formula & system & method & remark & E(triplet) − E(quintet) [eV] \\
\hline
gaseous CrOF⁻ & quintet, anion of: fluorooxochromium & PBE0-D3(BJ)//ωB97X-D3(BJ) & - & 0.54 \\
gaseous RuOI⁻ & quintet, anion of: iodooxoruthenium & ωB97M-V//ωB97X-D3(BJ) & - & 0.28 \\
gaseous Nb(OEt) & name: ethoxoniobium & PBE0-D3(BJ)//ωB97X-D3(BJ) & the triplet is spin-contaminated, so the true gap may differ much & 0.51 \\
gaseous W(NH2)2 & name: diamidotungsten & ωB97M-V//ωB97X-D3(BJ) & a ground state's spin is unsure & -0.04 \\
gaseous Re(OH)2⁻ & quintet, anion of: dihydroxorhenium & PBE0-D3(BJ)//ωB97X-D3(BJ) & - & 0.37 \\
gaseous V(OH) & name: hydroxovanadium & ωB97M-V//ωB97X-D3(BJ) & the triplet is spin-contaminated, so the true gap may differ much & 0.39 \\
gaseous CoCl2(NH3)⁺ & quintet, cation of: amminedichlorocobalt & PBE0-D3(BJ)//ωB97X-D3(BJ) & the triplet is spin-contaminated, so the true gap may differ much & 0.59 \\
gaseous Ru(NH2)⁺ & quintet, cation of: amidoruthenium & B2GP-PLYP-D3(BJ)//ωB97X-D3(BJ) & - & 0.44 \\
gaseous FeBr2(CO)2 & name: dibromodicarbonyliron & B2GP-PLYP-D3(BJ)//ωB97X-D3(BJ) & - & 0.48 \\
gaseous RuF2Cl⁻ & quintet, anion of: chlorodifluororuthenium & ωB97M-V//ωB97X-D3(BJ) & - & 0.23 \\
gaseous RuOF⁻ & quintet, anion of: fluorooxoruthenium & B2GP-PLYP-D3(BJ)//ωB97X-D3(BJ) & a ground state's spin is unsure & 0.12 \\
gaseous NbF & name: niobium monofluoride & ωB97M-V//ωB97X-D3(BJ) & the triplet is spin-contaminated, so the true gap may differ much & 0.47 \\
gaseous VH2⁻ & quintet, anion of: vanadium dihydride & ωB97M-V//ωB97X-D3(BJ) & - & 0.35 \\
gaseous RuMeF & name: fluoro(methyl)ruthenium & ωB97M-V//ωB97X-D3(BJ) & - & 0.28 \\
gaseous Mo(PMe3)2 & name: bis(trimethylphosphine)molybdenum & ωB97M-V//ωB97X-D3(BJ) & - & 0.59 \\
gaseous WHCl2⁻ & quintet, anion of: dichlorohydridotungsten & B2GP-PLYP-D3(BJ)//ωB97X-D3(BJ) & the triplet is spin-contaminated, so the true gap may differ much & 0.46 \\